DFT results

Formula, Symmetry, Theory, Field gradient Vzz (Ir) [×10²¹ V/m²], Field gradient's asymmetry (Ir), Quadrupole coupling size (Ir) [MHz], Highest NQR line (Ir) [MHz]
SnIrS3, "P21/m, #11", r²SCAN+rVV10, 9.94, 0.29, 196, 99.4